First-principles data

crystal & symmetry & lab value & method & formation energy per atom [eV/atom] \\
\hline
CdTe & P42/mnm & CdTe (ZnS type, F-43m): formation enthalpy -102.5 kJ/mol, or -0.5312 eV/atom (298 K) & r2SCAN+rVV10 & -0.46 \\
CrCoLi2O4 & R-3m & - & PBE+U & -2.03 \\
Ni2SiP & Pmn2_1 & - & r2SCAN & -0.44 \\
Sr7Mn7O19 & P2/m & - & r2SCAN+U & -2.57 \\